sinoite (disilicon dinitride oxide), pair made of antisite N on the O sublattice and antisite O on the N sublattice, charge -1, spin 1/2, about C1 symmetry, nucleus: N with 3 Si at 1.72 to 1.75 Å, 1.75 Å from the atom with the most spin, the higher in isotropic coupling's size of 2 such by hybrid DFT (HSE06) (remark: this charge is never the stable one) -> ¹⁴N A-tensor eigenvalue of smallest magnitude 21.5 MHz, intermediate-magnitude principal value of the ¹⁴N hyperfine tensor 21.7 MHz, principal ¹⁴N hyperfine coupling constant of largest magnitude 31.2 MHz, core contribution to A$_{iso}$(¹⁴N) -2.56 MHz
β-silicon nitride, vanadium substituting for Si, charge -2, spin 3/2, about Cs symmetry, nucleus: N with 2 Si at 1.63 to 1.65 Å and 1 V at 1.98 Å, 1.98 Å from the atom with the most spin, mean of 2 alike by hybrid DFT (HSE06) -> ¹⁴N A-tensor eigenvalue of smallest magnitude -2.63 MHz, intermediate-magnitude principal value of the ¹⁴N hyperfine tensor -3.24 MHz, principal ¹⁴N hyperfine coupling constant of largest magnitude -3.76 MHz, core contribution to A$_{iso}$(¹⁴N) 0.01 MHz
aluminum nitride (AlN), pair made of Ga substituting for Al and Y substituting for Al, charge +1, spin 1/2, about C1 symmetry, nucleus: N with 3 Al at 1.88 to 1.90 Å and 1 Ga at 1.90 Å, 2.85 Å from the atom with the most spin by hybrid DFT (HSE06) -> ¹⁴N A-tensor eigenvalue of smallest magnitude -1.31 MHz, intermediate-magnitude principal value of the ¹⁴N hyperfine tensor -1.35 MHz, principal ¹⁴N hyperfine coupling constant of largest magnitude 11.3 MHz, core contribution to A$_{iso}$(¹⁴N) -4.11 MHz
4H-silicon carbide, pair made of Cl substituting for C and N substituting for C, 4H polytype, charge -1, spin 1/2, on the hexagonal site of C and the hexagonal site of C, about C1 symmetry, nucleus: N with 3 Si at 1.75 to 1.78 Å, part of the defect, 3.54 Å from the atom with the most spin by hybrid DFT (HSE06) -> ¹⁴N A-tensor eigenvalue of smallest magnitude 1.11 MHz, intermediate-magnitude principal value of the ¹⁴N hyperfine tensor 1.22 MHz, principal ¹⁴N hyperfine coupling constant of largest magnitude 1.41 MHz, core contribution to A$_{iso}$(¹⁴N) -0.04 MHz
theta-Al2O3 in C2/m, N on O's site next to a vacancy of Al, charge -3, spin 1/2, on the Al site with 4 O at a mean 1.77 Å and the O site with 3 Al at a mean 1.83 Å, about Cs symmetry, nucleus: N with 2 Al at 1.92 Å, part of the defect and with the most spin by hybrid DFT (HSE06) -> ¹⁴N A-tensor eigenvalue of smallest magnitude -5.31 MHz, intermediate-magnitude principal value of the ¹⁴N hyperfine tensor -6.05 MHz, principal ¹⁴N hyperfine coupling constant of largest magnitude 115 MHz, core contribution to A$_{iso}$(¹⁴N) -40.6 MHz
ZrSiO4 in I41/amd, La on Zr's site next to N on O's site, charge 0, spin 1, about Cs symmetry, nucleus: N with 1 Si at 1.79 Å, 1 Zr at 2.29 Å and 1 La at 2.67 Å, part of the defect and with the most spin by hybrid DFT (HSE06) (remark: the ground state is unsure) -> ¹⁴N A-tensor eigenvalue of smallest magnitude -20.7 MHz, intermediate-magnitude principal value of the ¹⁴N hyperfine tensor 40.9 MHz, principal ¹⁴N hyperfine coupling constant of largest magnitude 42.9 MHz, core contribution to A$_{iso}$(¹⁴N) -41.4 MHz
hexagonal boron nitride, pair made of C substituting for B and a vacancy on the B sublattice, at the measured lattice, charge 0, spin 1, about Cs symmetry, nucleus: N with 3 B at 1.44 to 1.46 Å, 2.39 Å from the atom with the most spin by hybrid DFT (HSE06) (remark: not fully relaxed) -> ¹⁴N A-tensor eigenvalue of smallest magnitude 5.49 MHz, intermediate-magnitude principal value of the ¹⁴N hyperfine tensor 5.50 MHz, principal ¹⁴N hyperfine coupling constant of largest magnitude 9.30 MHz, core contribution to A$_{iso}$(¹⁴N) -1.05 MHz
gallium(III) nitride (GaN), Mo interstitial, charge +3, spin 3/2, about Cs symmetry, nucleus: N with 4 Ga at 2.02 to 2.07 Å and 1 Mo at 2.19 Å, 2.19 Å from the atom with the most spin, mean of 2 alike by hybrid DFT (HSE06) -> ¹⁴N A-tensor eigenvalue of smallest magnitude -0.16 MHz, intermediate-magnitude principal value of the ¹⁴N hyperfine tensor 2.02 MHz, principal ¹⁴N hyperfine coupling constant of largest magnitude 3.10 MHz, core contribution to A$_{iso}$(¹⁴N) -1.46 MHz
MgO in Fm-3m, B on Mg's site next to N on O's site, charge +1, spin 1/2, about Cs symmetry, nucleus: N with 1 B at 1.44 Å and 5 Mg at 2.23 to 2.50 Å, part of the defect and with the most spin by hybrid DFT (HSE06) (remark: this charge is never the stable one) -> ¹⁴N A-tensor eigenvalue of smallest magnitude -16.4 MHz, intermediate-magnitude principal value of the ¹⁴N hyperfine tensor -18.1 MHz, principal ¹⁴N hyperfine coupling constant of largest magnitude 92.0 MHz, core contribution to A$_{iso}$(¹⁴N) -36.2 MHz